First-principles data

Task: estimate the PBEsol on HSE06 geometries result for a F_O center in monoclinic zirconium(IV) oxide (No. 14) (charge 0, spin 1/2, on the O site with 3 Zr at a mean 2.09 Å, about C1 symmetry, nucleus: F with 3 Zr at 2.19 to 2.28 Å and 1 O at 2.49 Å, part of the defect, 2.22 Å from the atom with the most spin) (remark: in a test radical the isotropic part was over 25% off the all-electron value).
Answer: ¹⁹F isotropic hfc constant 1.79 MHz and b(¹⁹F) in A∥ = a + 2b 6.08 MHz

Task: estimate the DFT-PBEsol result for polar orthorhombic (Pca21) ZrO2 with Sr on 3.12% of the cation sites and compensating vacancies on 1.56% of the O sites ((111) film at 0% biaxial strain, one quasi-random Zr31SrO63 cell) (remark: not checked against measurements).
Answer: mean strain-clamped static permittivity, electronic plus ionic 26.5, out-of-plane static relative permittivity of the film, strain-clamped 27.0, average ion-clamped dielectric constant ε∞ 5.44, clamped static relative permittivity along a (long axis) 22.8, low-frequency dielectric constant along [010], clamped cell 28.3 and static dielectric constant along the polar c axis at fixed strain 28.4

Task: estimate the a collision-limit estimate on PBE0-D3(BJ) result for the gas-phase reaction Zn(NEtMe)2 → Zn(NEtMe) + NEtMe (remark: not checked against measurements).
Answer: log10 of an upper bound on the high-pressure rate constant in s⁻¹ at 200 °C -10.6, log10 of an upper bound on the high-pressure rate constant in s⁻¹ at 300 °C -5.2 and log10 of an upper bound on the high-pressure rate constant in s⁻¹ at 400 °C -1.4

Q: What does r2SCAN+SOC give for Ta₅Ge₃B (No. 193) (DFT-r2SCAN optimised crystal structure)?
A: The Sharvin conductance per unit area through the (0001) plane is 0.491 ×10¹⁵ S/m², the Sharvin conductance per unit area through the (101̄0) plane is 0.356 ×10¹⁵ S/m², the Sharvin conductance per unit area through the (112̄0) plane is 0.357 ×10¹⁵ S/m² and the Sharvin conductance per unit area through the (101̄1) plane is 0.440 ×10¹⁵ S/m².